DFT results

Within r2SCAN+rVV10, polar Pca2₁ ZrO2 containing Mg on 3.12% of cation sites together with compensating O-site vacancies on 1.56% of O sites ((111) epitaxial film, -1% biaxial strain, alloy modeled by one Zr31MgO63 SQS) is found to have a CN_eff(Mg) of 5.5, an average bond length lav of Mg of 2.097 angstrom, a CN_eff(Zr) of 6.7, an average bond length lav of Zr of 2.137 angstrom, a CN_eff(O) of 3.4 and an average bond length lav of O of 2.135 angstrom.
An O atom (bonded to 2 In, 1 Ga and 1 Zn; 3.62 Å from the defect) at an O vacancy holding one H (charge +1; as H on metal; the missing O was bonded to 3 In; nearest metals In at 2.1 Å, In at 2.1 Å, In at 2.2 Å, Zn at 2.9 Å and Ga at 3.4 Å) in melt-quenched amorphous InGaZnO4 (quench rate 3 K/ps) was studied in LAK on r2SCAN geometries (remark: such values missed their lab check; a learned potential made the glass), where its electric quadrupole coupling constant C_Q of the O-17 nucleus equals -2.24 MHz.